Computed values

PET-OMat-S (machine-learned potential) predicts that a neutral nitrogen self-interstitial in zinc-blende GaN (32-site supercell, μ_N at the N-rich limit) has an E_form of 4.29 eV.